Simulation summary

According to r2SCAN+rVV10, R-3m TlBiS2(01-12) on Fd-3m Si(110), fit 2 has an interface separation energy of 1.29 J m-2, a shortest nearest-neighbor distance across the interface of 2.16 Å and an interface dipole of -0.326 eV.
According to r2SCAN+rVV10, a Na(110) [Im-3m]/Pa(110) [I4/mmm] junction, coincidence cell 2 has an interface separation energy of 0.904 J m-2, a shortest nearest-neighbor distance across the interface of 3.30 Å and a contact potential V_c of -0.702 eV.
At the r2SCAN+rVV10 level, a CaGa2As2(11-20) [R-3m]/InP(110) [F-43m] junction shows an interface separation energy of 0.975 J m-2, a shortest nearest-neighbor distance across the interface of 2.32 Å and an interface dipole of -0.737 eV.
At the r2SCAN+rVV10 level, a MoSi2(001) [I4/mmm]/SrSe(100) [Fm-3m] junction (remark: this method failed a lab check: work of separation) shows an interface separation energy of 0.774 J m-2.